Simulation summary

Within PBEsol on HSE06 geometries, a Cr_Al center in AlN (charge +2, spin 1/2, about Cs symmetry, nucleus: Cr with 4 N at 1.79 to 1.81 Å, part of the defect and with the most spin) (remark: transition-metal guests' couplings missed their lab check; the orbital term is left out, and may be large) is found to have an isotropic component of the chromium-53 hyperfine tensor of 21.1 MHz and a b(⁵³Cr) (hyperfine convention A∥ = a_iso + 2b) of 22.0 MHz.